Calculated properties

## GaAlNAs (Pmc2_1, #26), oxygen incorporated on the nitrogen sublattice (O(N)), x_O = 25%
DFT-PBE results
D(E) averaged from about 0.4 eV below to about 0.4 eV above E_F: 0.134 states/eV per atom

## ordered W0.5Mo0.5N (P3m1, #156)
DFT-PBEsol results
D(E) averaged from about 0.4 eV below to about 0.4 eV above E_F: 0.398 states/eV per atom

## CoP3 skutterudite, zinc incorporated on the cobalt sublattice (Zn(Co)), x_Zn = 25%
DFT-r2SCAN results
remark: doubtful
D(E) averaged from about 0.4 eV below to about 0.4 eV above E_F: 0.227 states/eV per atom

## YNiC2 (Amm2, #38), platinum incorporated on the nickel sublattice (Pt(Ni)), 1 of 8 replaced
DFT-PBEsol results
D(E) averaged from about 0.4 eV below to about 0.4 eV above E_F: 0.309 states/eV per atom

## Th5Bi3 (P63/mcm), Sn substituting for Bi, 16.7% Sn
r2SCAN+SOC results
D(E) averaged from about 0.4 eV below to about 0.4 eV above E_F: 1.009 states/eV per atom

## KTiO3 (Pmm2, #25)
SCAN results
D(E) averaged from about 0.4 eV below to about 0.4 eV above E_F: 0.480 states/eV per atom

## NbW2MoS8 (Pmm2, #25), neutral tungsten vacancy (V(W)) (site 2 of 2), supercell of 24 atoms
r2SCAN+D3(BJ) results
D(E) averaged from about 0.4 eV below to about 0.4 eV above E_F: 0.550 states/eV per atom

## CoNi3Si4 (Pm, #6), aluminum incorporated on the nickel sublattice (Al(Ni)) (site 2 of 3), (100) biaxial strain ε_∥ = +2% (ordered-cell indexing), 8.33% Al
DFT-r2SCAN results
D(E) averaged from about 0.4 eV below to about 0.4 eV above E_F: 0.304 states/eV per atom

## Ag7Cu6Al (Pm), neutral Cu vacancy (site 6 of 6), 28-atom cell
DFT-PBEsol results
D(E) averaged from about 0.4 eV below to about 0.4 eV above E_F: 0.294 states/eV per atom

## Ti3S5Se (P3m1), As substituting for S (site 2 of 5), 1 in 20
r2SCAN+D3(BJ) results
D(E) averaged from about 0.4 eV below to about 0.4 eV above E_F: 0.222 states/eV per atom

## Hf3Cu4Ge2 (P-62m), neutral Cu vacancy (9-fold site), 27-atom cell
DFT (LDA) results
D(E) averaged from about 0.4 eV below to about 0.4 eV above E_F: 0.373 states/eV per atom

## InAlTe3 (R-3), Pb substituting for Al, 1 in 6
rev-vdW-DF2 results
D(E) averaged from about 0.4 eV below to about 0.4 eV above E_F: 0.191 states/eV per atom

## MoSeTe (Pm, #6), antimony incorporated on the tellurium sublattice (Sb(Te)) (site 3 of 4), x_Sb = 12.5%
optB88-vdW results
D(E) averaged from about 0.4 eV below to about 0.4 eV above E_F: 0.409 states/eV per atom

## CoNiSi4 (P4/mmm, #123), arsenic incorporated on the silicon sublattice (As(Si)), doped with 6.25% arsenic and biaxially strained by -1% in the (001) plane
DFT-PBE results
D(E) averaged from about 0.4 eV below to about 0.4 eV above E_F: 0.199 states/eV per atom

## Ti3IrSi4 (Pm, #6)
DFT-r2SCAN results
remark: doubtful: the average over energy may be far from the value at the Fermi level itself, and can even change the other way
D(E) averaged from about 0.4 eV below to about 0.4 eV above E_F: 0.506 states/eV per atom

## Sn3GeSe8 (C2/m)
DFT (LDA) results
D(E) averaged from about 0.4 eV below to about 0.4 eV above E_F: 0.192 states/eV per atom